With MACE-MPA-0 (machine-learned potential), we obtain for Nb substituting for Zr (site 1 of 2) in HfZr2GeO8 [Pm] (1 in 4) (remark: doubtful) an energy of substitution of 1.8 eV.
Calculations on an antimony substitutional on phosphorus (Sb(P)) (site 2 of 4) in rhombohedral Ga₃InP₄ [R3m] (1 in 16) with PW91 (remark: doubtful: it includes the strain energy of another functional's geometry) yield an energy of substitution of 0.8 eV.
Calculations on an aluminum substitutional on silicon (Al(Si)) (site 2 of 5) in trigonal Ge₇Si₅ [P3m1] (1 in 15) with PET-OMat-S (machine-learned potential) yield an energy of substitution of 0.2 eV.
With r²SCAN, we obtain for a tungsten substitutional on titanium (W(Ti)) in rock-salt TiC [Fm3̄m] (1 in 16) an energy of substitution of 1.2 eV.
Calculations on an iron substitutional on gallium (Fe(Ga)) in trigonal AlGaNP [P3m1] (1 in 9) with PET-OMat-S (machine-learned potential) yield an energy of substitution of 1.5 eV.
Calculations on Si substituting for Ga in GaBP2 [P3m1] (1 in 9) with LDA (remark: doubtful: it includes the strain energy of another functional's geometry) yield an energy of substitution of 0.6 eV.
With MACE-MPA-0+D3(BJ) (machine-learned potential), we obtain for a mercury substitutional on silver (Hg(Ag)) in cubic ScAgKCsCl₆ [F4̄3m] (1 in 4) an energy of substitution of 0.7 eV.
With r²SCAN, we obtain for As substituting for S (site 2 of 6) in CdZn5S6 [P3m1] (1 in 18) an energy of substitution of 2.5 eV.